Formula	Space group	System	Method	Result
NbS2	R-3m	-	DFT (LDA)	lowest zone-center optical phonon frequency (negative if imaginary) 229.8 1/cm
MgCd7SSe7	P3m1	(0001) in-plane biaxial strain of -1.5%	DFT (r2SCAN)	strain energy per atom 3.341 meV per atom; average in-plane stress (tensile positive) -1.286 GPa
La2O2ClI	P4mm	-	DFT-PBEsol	atomic volume 22.1 Å^3/atom
RbBiSTe	R3m	-	AFQMC	cohesive energy per atom 2.996 eV/atom
CsKCd2As2	C2/m	-	DFT (r2SCAN)	maximum phonon frequency at Γ (simulation cell) 201.0 1/cm
Ga3BP3Sb	Amm2	on the lattice of Al3BP3Sb	DFT-PBEsol	calculated band gap 0.74 eV
MgCd2Zn2S5	Imm2	(001) in-plane biaxial strain of -0.5%	PET-OMat-S (machine-learned potential)	lowest zone-center optical phonon frequency (negative if imaginary) 43.38 1/cm
MnNi3Ga2	P-3m1	+1.5% biaxial strain in the (0001) plane, other dimensions held	r²SCAN+rVV10	net magnetic moment μ 0.78 μB/atom